Calculated properties

InAl3N2As2 in P3m1 / DFT (r2SCAN) / formation energy per atom -0.53 eV atom⁻¹
cubic CaPd$_7$ in Fm-3m / DFT (PBEsol) / formation energy per atom -0.26 eV atom⁻¹
orthorhombic La$_4$Se$_3$O$_4$ in Amm2 / hybrid DFT (HSE06) / formation energy per atom -3.02 eV atom⁻¹
orthorhombic Mg$_2$PN$_3$ in Cmc2$_1$ / DFT (PBEsol) / formation energy per atom -1.04 eV atom⁻¹
CaRuNiSi2 in I-4m2 / MACE-MPA-0 (machine-learned potential) / formation energy per atom -0.70 eV atom⁻¹
monoclinic ZrTiPSe$_2$ in P2/m / DFT (r2SCAN) (remark: doubtful: it includes the strain energy of another functional's geometry) / formation energy per atom -1.40 eV atom⁻¹
rhombohedral CsInS$_2$ in R-3m / WC (remark: doubtful: it includes the strain energy of another functional's geometry) / formation energy per atom -0.91 eV atom⁻¹
rhombohedral Ag$_2$SrCdCl$_6$ in R3 / MS1 / formation energy per atom -1.27 eV atom⁻¹